{"formula": "Ti₅ZnSb₃", "sg": "P6₃/mcm", "xc": "r2SCAN", "width of the hyperbolic energy window [eV]": 0.00, "CIE 1976 a,b chroma": 8, "L*": 74, "CIE a*": -1, "CIE 1976 colour parameter b*": 8, "smallest eigenvalue of the plasma frequency tensor [eV]": 2.26}
{"formula": "Ba₂PdBiS", "sg": "P6₃/mmc", "xc": "r2SCAN", "net transport spin polarization along the majority-spin direction [%]": 0.0, "lowest plasma frequency ω_p along any direction [eV]": 0.17, "largest principal plasma frequency [eV]": 3.77, "bulk resistivity times mean free path, ρ_0λ [10⁻¹⁶ Ω m²]": 38.1, "best-axis ρλ product [10⁻¹⁶ Ω m²]": 25.4, "root mean square Fermi velocity [10⁵ m/s]": 5.51}
{"formula": "MoH", "sg": "P63/mmc", "xc": "r2SCAN", "net transport spin polarization along the majority-spin direction [%]": 0.0}
{"formula": "SrPdF₄", "sg": "I4/mcm", "xc": "r2SCAN", "density ρ [g cm⁻³]": 4.95, "decomposition energy ΔE_d (compound minus competing phases) [meV atom⁻¹]": -7, "E_coh per atom [eV/atom]": 4.41, "measured": "density = 5 g/cm³ (KBrF4 type, X-ray)"}
{"formula": "Mg₆RhGe₂H₆", "sg": "P3̄m1", "xc": "phonons alone in r2SCAN, at 300 K", "electron mean free path λ at 300 K (r2SCAN) [nm]": 7.6}
{"formula": "CsRbSnO2", "sg": "P21/m", "xc": "r2SCAN+rVV10", "magnetic moment per atom [μB/atom]": 0.00}
{"formula": "SrCuSb", "sg": "P6̄m2", "xc": "phonons alone in r2SCAN, at 300 K", "electron mean free path λ at 300 K (r2SCAN) [nm]": 12.1}
{"formula": "Tl4WO5", "sg": "I4", "xc": "HSE06", "magnetic moment per atom [μB/atom]": 0.00}
{"formula": "SrSnSb₂", "sg": "P4/mmm", "xc": "r2SCAN+rVV10, for the best-conducting or the mean polarisation", "lowest plasmon energy (best-conducting or mean polarization) [eV]": 13.94}
{"formula": "Rb₂GeBr₄", "sg": "I4/mmm", "xc": "r2SCAN+rVV10", "remark": "without LO-TO splitting", "ω_max(Γ) [1/cm]": 130}
{"formula": "LaAcBr₆", "sg": "P6̄", "xc": "r2SCAN", "electronic contribution to the dielectric constant from r2SCAN": 3.97}
{"formula": "SrHgO₂", "sg": "R3̄m", "xc": "r2SCAN", "remark": "without LO-TO splitting", "ω_max(Γ) [1/cm]": 656}